DFT results

At the r2SCAN meta-GGA level, Mg4In15Ga (space group P4/mmm) shows an average partial charge on magnesium by Bader partitioning of 1.44 e, an average partial charge on indium by Bader partitioning of -0.38 e and an average partial charge on gallium by Bader partitioning of -0.11 e.